Simulation summary

HSEsol gives SrPd2Pt2Ag in No. 44 a mean atomic volume of 17.9 Å³/atom.

rVV10 predicts that La2SeF2Cl2 in R-3m (+1.2% uniaxial strain along [1-100]) has a calculated energy band gap of 2.47 eV.